First-principles data

Task: estimate the r²SCAN+rVV10 result for a gain peak (mostly the symmetric Ge-H stretch of GeH3 bonded to Ge) in the infrared difference spectrum (after less before, reacting groups only, field normal to the surface, 20 cm-1 line width) of the step Ge2H6(g) → GeH3* + GeH3* (at the two atoms of one dimer (bare Ge and bare Ge)) on Si(001)-2×1 with adsorbed H on all spectator sites (cell covering 2.4 square nanometres) (remark: not checked against measurements; this method's intensities are noisy on Si and Ge, and weak ones by twofold or more; the product may have lower forms).
Answer: IR intensity gained per cell (single-line equivalent at equal height) 53 km/mol